Computed values

wurtzite GaN (P63mc, No. 186), +1.5% biaxial strain in the (11-20) plane by LDA -> computed smallest direct gap 1.468 eV [measured: unstrained GaN (hexagonal, P63mc): band gap 3.4 eV]